Simulation summary

a freestanding (001)-oriented monoclinic ZrO₂ (P21/c) thin film with a thickness of 6 cation layers (2×1 in-plane supercell, bare slab, 2 Lu replacing Zr plus 1 O vacancy in a 54 Å² cell, dopants in the film's middle layers) was studied in r2SCAN+rVV10 (remark: not checked against measurements; the doped film is only metastable), where its Lu substitution energy, bixbyite-structure Lu₂O₃ consumed and monoclinic ZrO₂ produced equals 0.521 eV per Lu and its abs. change in face-to-face E_vac offset (doped vs. undoped) equals 0.09 eV.